r2SCAN + Landauer transport run on Σ19 (331)[1-10] symmetric tilt grain boundary in fcc Rh (remark: this method missed its lab check) finished: specific resistance = 0.447 fΩ m², mean electron reflection probability = 50.6 %, Landauer conductance per area = 1.130 ×10¹⁵ S/m²
r2SCAN+rVV10 run on pristine TiN(100), MoF6 adsorbed on a full inhibitor layer of butylphosphonic acid (bound by BuPO3H2 → PC4H10O3* + ½ H2; 5.6 per nm²), 1.78 nm² of surface per supercell (remark: the adsorbed precursor is ionized, so this holds only at about one per cell) finished: shortest distance from the molecule's F to an inhibitor's H = 2.32 Å, height of the precursor's Mo above the undisturbed layer's top heavy atom = 2.6 Å, net Bader charge of the adsorbed molecule = -0.62 e
r2SCAN + T-matrix and Boltzmann transport run on zinc blende AlAs, W_Al defect, q = +1, S = 2/2, without phonon–carrier scattering, n_def = 1×10²⁰ cm⁻³ (remark: this method missed its lab check on dopants that give free carriers; the defect's scattering is probably a little low; leaves out scattering by the defect's spin or reorientation) finished: lattice thermal conductivity at 200 K = 40.0 W/(m K), lattice thermal conductivity at 400 K = 25.0 W/(m K), lattice thermal conductivity at 600 K = 18.5 W/(m K)
r2SCAN+rVV10 run on SiMe3Cl adsorbed on bare bixbyite Y2O3(111), adsorbed as the whole molecule, 0.52 per square nanometre (remark: not checked against measurements; at best metastable, as a reacted form is lower in r2SCAN+rVV10) finished: adsorption energy (negative if bound) = -1.08 eV